NaGeCl3 (R3c, #161) by r²SCAN → average ε_∞ 2.712, direction-averaged n(0) 1.647, Δn (n_e − n_o) -0.030